Calculated properties

formula, space group, case, theory, remark, E_form [eV per atom], measured
HfTiMoS6, R3, -, mBEEF, doubtful: it includes the strain energy of another functional's geometry, -1.16, -
SiSb2Te4, R3m, R3m order with 30% unlike pairs, PET-OMAD-S (machine-learned potential), doubtful: it includes the strain energy of another functional's geometry, -0.04, -
NbCo3Si5, I-4m2, -, DFT-r2SCAN, -, -0.41, -
La2Ni4CuSi3, P-4m2, -, MS1, -, -0.55, -
La3RuPb, Pm-3m, -, DFT-r2SCAN, -, -0.56, -
CoPt5Si3, I-4m2, -, DFT-PBEsol, -, -0.70, -
TaW2Pt, Fm-3m, -, DFT-PBEsol, -, 0.18, -
Hg4SSe3, P3m1, -, PET-OMat-S (machine-learned potential), -, -0.17, -
pyrite-type magnesium dioxide, -, -, TM, -, -1.87, "formation enthalpy -148.9 kcal/mol, or -2.152 eV/atom (298 K)"
Sn2InTe4, P2/m, -, SG4, doubtful: it includes the strain energy of another functional's geometry, -0.20, -
VRhAu, I4mm, -, vdW-DF-cx, doubtful: it includes the strain energy of another functional's geometry, -0.18, -
SrIn, Cmcm, -, MS1, -, -0.49, -
Si3C2Sn, P3m1, -, r2SCAN+D3(BJ)-ATM+SOC, -, 0.38, -
thorium nitride fluoride, R-3m, -, DFT-PBEsol, -, -2.89, -
CoNi4Ru2Al4, P3m1, -, DFT-r2SCAN, doubtful: it includes the strain energy of another functional's geometry, -0.31, -
C5H10N2S2, C2/c, -, DFT (LDA), doubtful: it includes the strain energy of another functional's geometry, -0.16, -
Pb2LaTaO6, C2/m, -, DFT-r2SCAN, -, -2.56, -
Hf2MoAs6, C222, -, PET-OMAD-S (machine-learned potential), -, -0.40, -
FeNiGa2, P4/mmm, -, RPA@PBEsol, doubtful: it includes the strain energy of another functional's geometry, -0.24, -
AlNi5, Cmmm, -, optPBE-vdW, doubtful: it includes the strain energy of another functional's geometry, -0.26, -
Ca4Ir2Pt2AlGa, C2, -, MACE-MPA-0 (machine-learned potential), -, -0.81, -
Ba2CdO3, Pnma, -, DFT (LDA), doubtful: it includes the strain energy of another functional's geometry, -2.31, -
Sc2AsSb, Imma, -, DFT-HSE06, doubtful: it includes the strain energy of another functional's geometry, -1.33, -
Ca2FeCuO4, Cmmm, -, DFT-PBEsol, -, -2.00, -